Computed values

| Formula | System | Method | Remark | Result |
|---|---|---|---|---|
| otherwise H-terminated Si(001)-(2×1) | reaction BCl3(g) → BCl2* + Cl* (dissociative adsorption) at neighbouring atoms of two dimers in one row (bare Si and bare Si), 2.36 nm² cell | r2SCAN+rVV10 | this method missed its lab check on barriers; no saddle was found | energy barrier measured from the start of the path 0.00 eV |
| amorphous SiO2 (4.1 OH per nm²) with Mo(NtBu)2(NMe2)2 chemisorbed at a surface O-H site as O-Mo(NtBu)2(NMe2)* after loss of one dimethylamine molecule | reaction Mo(NtBu)2(NMe2)* + H2 → MoH(NtBu)2* + HNMe2, 1.45 nm² cell | rev-vdW-DF2//r2SCAN+rVV10 | not checked against measurements; one patch of a glass that a learned potential made; the slab has a lower form | E_a from the adsorbed state 1.27 eV; transition-state level, with the zero of energy at the separated reactants 1.20 eV; E(adsorbed products) − E(separated reactants) -0.05 eV; reaction energy from the separated reactants to the separated products 0.88 eV; energy required to desorb the gaseous product 0.93 eV |